Calculated properties

formula & space group & case & method & remark & result \\
\hline
β-trisilicon tetranitride & - & Hf-Ge pair (Hf$_{\mathrm{Si}}$–Ge$_{\mathrm{Si}}$), ground-state structure at each charge state q & DFT-HSE06 & the pair may not be bound; its two charges lie on unlike sites or axes; not checked against measurements & transition level above the valence band top at a hydrostatic volume change of -1.5% (0/-2) 4.379 eV; transition level above the valence band top at a hydrostatic volume change of +1.5% (0/-2) 4.372 eV; transition level above the valence band top at -2% biaxial strain in the (001) plane (0/-2) 4.642 eV; transition level above the valence band top at +2% biaxial strain in the (001) plane (0/-2) 4.100 eV; transition level above the valence band top at -1% strain under uniaxial stress along [100] in the most favourable orientation (0/-2) 4.389 eV; transition level above the valence band top at +1% strain under uniaxial stress along [100] in the most favourable orientation (0/-2) 4.322 eV \\
gaseous TiF4(SMe2) & - & name: (dimethyl sulfide)tetrafluorotitanium & G0W0@ωB97X-D3(BJ)//ωB97X-D3(BJ) & not checked against measurements & binding energy of occupied level 13 (counted from the highest, with levels of like energy grouped) 16.1 eV; binding energy of occupied level 14 (counted from the highest, with levels of like energy grouped) 16.4 eV; binding energy of occupied level 15 (counted from the highest, with levels of like energy grouped) 20.6 eV; binding energy of occupied level 16 (counted from the highest, with levels of like energy grouped) 23.8 eV; binding energy of occupied level 17 (counted from the highest, with levels of like energy grouped) 26.1 eV; binding energy of occupied level 18 (counted from the highest, with levels of like energy grouped) 35.7 eV \\
amorphous Ga-Zn-O with Ga:Zn = 1:1 & - & O atom (bonded to 1 Ga and 3 Zn at 1.90 to 2.12 Å), non-defective cell, melt-quench realization 8 & r2SCAN with semicore states & such values missed their lab check; a learned potential made the glass & quadrupole coupling C_Q of ¹⁷O -1.46 MHz \\
transfer of one hydrogen atom from CH$_{3}$CH(CH$_{3}$)OH* to the surface, leaving CH$_{3}$C(CH$_{3}$)OH*, on Rh(111) initially covered with 1.9 Cp rings/nm² & - & slab cell with a surface area of 1.57 nm² & r2SCAN+rVV10//rev-vdW-DF2 & the same calculation in rev-vdW-DF2 missed its lab check on clean surfaces' barriers; any barrier to entering the layer is left out; the slab's lower magnetic state isn't used & energy of the transition state relative to the gas-phase reactant -0.06 eV \\
amorphous Al2O3 on amorphous InGaZnO4 & - & Al atom (bonded to 4 O at 1.77 to 1.85 Å and 1 Cl at 2.36 Å; bonded to the added Cl; 0.3 Å into the amorphous InGaZnO4 from the interface) at an O vacancy with added 2 Cl (charge 0; 0.4 Å into the amorphous InGaZnO4 from the interface) in a stack & r2SCAN ΔSCF on HSE06 geometries & atoms' shifts narrowly missed their lab check; one small model of the interface; includes a wider rearrangement of the stack; the frozen core made Al's shifts 12% off in test molecules & core-level Al 2p binding-energy shift (relative to the same atom without the defect) 0.17 eV \\
NbN (niobium(III) nitride) & #187 & vacancy-mediated Fe diffusion, Nb-substitutional, in a pair with V_Nb, rich limits at Δμ$_{i}$ = 0 or zero vacancy formation energy, whichever is reached first, without other compounds & optB86b-vdW on r2SCAN geometries & the same calculation in r2SCAN missed its lab check; diffusion in real samples may be far faster & activation energy of diffusion with equilibrium vacancies (Nb-rich) 6.05 eV; activation energy of diffusion with equilibrium vacancies (N-rich) 3.38 eV \\
aqueous conversion of [Zn(CH2N5)2(OH)(H2O)]⁻ (distorted tetrahedral, singlet, ligand bound by 2 ring N) to [Zn(CH2N5)2(OH)]⁻ (trigonal planar, singlet, ligand bound by 2 ring N) & - & balanced by liquid water; ligand, in any protonation state: 5-aminotetrazolate & ωB97M-V/SMD//B3LYP-D4 with no outer waters & not checked against measurements & standard Gibbs energy change at 25 °C 17.7 kJ/mol \\
clean β-Ga$_{2}$O$_{3}$(010) surface & - & etch step CH3F(g) → CH3 (on 1 O) + F (on 2 Ga), with the surface's Ga-O parted (CH3F breaking its C-F bond), A$_{cell}$ = 1.37 nm² & rev-vdW-DF2//r2SCAN+rVV10 & not checked against measurements; the surface is metastable, as it has a lower form & adsorption energy before reaction (negative if bound) -0.70 eV; reaction energy (from the separated reactants to the product) -1.88 eV \\
a free-standing (001) film of 6 cation layers cut from polar orthorhombic (Pca21) ZrO2 & - & polar axis c, 1×2 cell, with 2 × (OH⁻ added on the positive face and H⁺ added on the negative face), doped with 2 Nd for Zr and 1 O vacancy per 53 Å² cell, dopants in the outermost cation layer at the polarization's negative face & r2SCAN on r2SCAN+rVV10 geometries & not checked against measurements; sensitive to the arrangement of H & change on doping in the vacuum-level step (polarization's positive face minus polarization's negative face) -0.17 eV \\
transfer of one oxygen atom from HCHO* to the surface, leaving CH$_{2}$*, on Ir(111) initially covered with 1.9 Cp rings/nm² & - & slab cell with a surface area of 1.61 nm² & harmonic transition-state theory on r2SCAN+rVV10//rev-vdW-DF2 & the same calculation in rev-vdW-DF2 missed its lab check on clean surfaces' barriers; an adsorbed state may be short-lived; the layer has a lower arrangement that the search missed & log10 of the backward rate constant in s⁻¹ (300 °C, per site at unit coverages) 1.9 \\
a single Mg adatom on bare wurtzite ZnO(10-10) & - & unreacted with the surface & rev-vdW-DF2 & the same calculation in r2SCAN+rVV10 missed its lab check; rests on an intact structure that is metastable against reacting with the surface & binding energy against the free atom (positive if bound) 1.96 eV \\
α-cristobalite SiO$_{2}$(101) slab bearing 4.9 single silanols (≡Si-OH) per square nanometer of surface & - & band of the O-H stretch of hydrogen-bonded OH bonded to Hf (one mode per cell) at the reacting site after the step O-Hf(C5H5)(NMe2)(OH)* + H2O → O-Hf(C5H5)(OH)2* + HNMe2 (earlier: HfCp(NMe2)3 binds at O-H and loses NMe2 as HNMe2, then H2O replaces the grafted group's NMe2 with OH, releasing HNMe2), 1.6 nm² per periodic cell & r2SCAN+rVV10 & such values missed their lab check in r2SCAN+rVV10; the product may have lower forms; rough for a hydrogen-bonded group & anharmonic wavenumber (Morse estimate) 3458 cm-1 \\